Calculated properties

| formula | case | functional | remark | result |
|---|---|---|---|---|
| the aqueous cleavage of the Si-Ge bond of SiH(GeH3)(OH)-GeH3 (a cluster model of SiGe) by OH⁻ with N(CH3)4⁺ | 3 further explicit waters, etchant at 1 mol/L, its parts already together, associative path | ωB97M-V/C-PCM//B3LYP-D4 | this method missed its lab check; ωB97M-V's barriers for Ge and SiGe are far above those from measured etch rates | largest free energy barrier at 25 °C measured from the reactants or any preceding minimum 47.7 kJ/mol; log10 k (Eyring, per bond, k in s⁻¹, 25 °C, 1 M preassociated etchant) 4.4 |
| H₂PO₄⁻-induced splitting of Si(CH₃)(NH₂)₂-NHSiH₃ (SiCN model cluster) at its Si–N bond under aqueous conditions | 3 extra explicit H2O, [etchant] = 1 M, associative pathway | LC-ωPBE-D3(BJ)/SMD//B3LYP-D4 | this method missed its lab check; probably overstates the barrier, as another protonated group would leave first; ωB97M-V's Si-N barriers are far below those from measured etch rates | activation free energy at 25 °C (largest rise from the reactants or any earlier minimum, on or off the pathway) 42.9 kJ/mol; log10 of the pseudo-first-order Eyring rate constant per bond in s⁻¹ at 25 °C and 1 mol/L etchant 5.3 |